DFT results

NiSbO4 [No. 109] by r2SCAN -> crystallographic density Dx 6.44 g/cm³, decomposition energy ΔEd (compound minus competing phases) 29 meV per atom, cohesive energy 4.43 eV per atom, Fermi-level density of states 0.07 per eV per atom
CaAl2S4 [No. 82] by r2SCAN -> net spin moment 0.0 μB per atom
Ca2MnTaO6 [No. 11] by r2SCAN+U -> computed minimum direct energy gap 1.10 eV
GeP [No. 216] by r2SCAN+rVV10 -> formation energy per atom 0.3 eV per atom [experiment: GeP (C2/m): formation enthalpy -21 kJ/mol (298.15 K)]
LiBaBr3 [No. 63] by HSEsol -> volume per atom 28 Å³ per atom
K2CuAuCl6 [No. 14] by HSE06 -> computed band gap 0.5 eV
ThRhBi [F-43m] by r2SCAN+rVV10 -> formation energy per atom -1.0 eV per atom
NaTaO3 [No. 148] by an optimally tuned hybrid (PBE-based) -> optimally tuned αSR 26.0 %, position variance ⟨r²⟩ − ⟨r⟩² of the tuning Wannier function 1.07 Å²
Rb3VSe4 [No. 217] by HSE06 -> computed band gap 2.1 eV
MnAlSi [No. 107], no spin by r2SCAN -> volume per atom 12 Å³ per atom
CaIr5B4 [No. 42] by PBE -> formation energy per atom -0.3 eV per atom
Th2Pd5In4 [R3m] by r2SCAN -> formation energy per atom -0.7 eV per atom
Li2AuGe [No. 216] by PBE -> crystallographic density Dx 7.75 g/cm³, decomposition energy ΔEd (compound minus competing phases) -41 meV per atom, cohesive energy 2.99 eV per atom, Fermi-level density of states 0.26 per eV per atom
Ta3NiN [No. 63] by r2SCAN -> crystallographic density Dx 14.98 g/cm³, decomposition energy ΔEd (compound minus competing phases) 80 meV per atom, cohesive energy 7.37 eV per atom, Fermi-level density of states 0.75 per eV per atom
Mg2VPt3 [No. 123] by r2SCAN -> shear modulus 81.1 GPa
GaAl2N3 [Cm] by HSE06 -> net spin moment 0.0 μB per atom
CaSnO3 [Cmcm] by r2SCAN -> formation energy per atom -2.5 eV per atom
Mg7Fe4O8(OH)10 [No. 164] by r2SCAN+rVV10 -> maximum on-site magnetic moment 3.51 μB, μ_0M_s 0.00 T, energy advantage of parallel spin alignment over the best alternative arrangement -289 meV per magnetic atom
La2Ni2O5 [No. 84] by PBE -> net spin moment 0.0 μB per atom
Mg2ZnN2 [No. 156] by r2SCANh -> computed minimum direct energy gap 1.85 eV, crystallographic density Dx 4.21 g/cm³
NaGaH3 [No. 14] by r2SCAN -> volume per atom 13 Å³ per atom
KSO4 [P-1] by r2SCAN+rVV10 -> net spin moment 0.0 μB per atom
Ba2BiF [No. 129] by r2SCAN+rVV10 -> crystallographic density Dx 6.32 g/cm³, decomposition energy ΔEd (compound minus competing phases) 4 meV per atom, cohesive energy 4.31 eV per atom
RbAl(OH)4 [No. 82] by r2SCAN+rVV10 -> volume per atom 12 Å³ per atom
Cs2CrOF3 [No. 11] by r2SCAN+rVV10 -> net spin moment 0.0 μB per atom
U2TaC3 [No. 194] by r2SCAN -> volume per atom 13 Å³ per atom
BiAuBr6 [No. 84] by r2SCAN+rVV10 -> computed band gap 1.1 eV
rhombohedral Al4C3 by r2SCAN+rVV10 -> crystallographic density Dx 2.99 g/cm³, decomposition energy ΔEd (compound minus competing phases) -225 meV per atom, cohesive energy 5.67 eV per atom [experiment: density 2.95 g/cm³ (hexagonal, 298 K)]
Ra2SnO4 [No. 139] by r2SCANh -> volume per atom 17 Å³ per atom
MnCr2O5 [No. 2] by PBE+U -> volume per atom 10 Å³ per atom
U2RuC2 [No. 139] by r2SCAN -> crystallographic density Dx 13.41 g/cm³, decomposition energy ΔEd (compound minus competing phases) -49 meV per atom, cohesive energy 6.82 eV per atom
antiperovskite Mn3IrN by r2SCAN -> energy gain of the most stable spin configuration, collinear or otherwise, over ferromagnetic alignment 265 meV per magnetic atom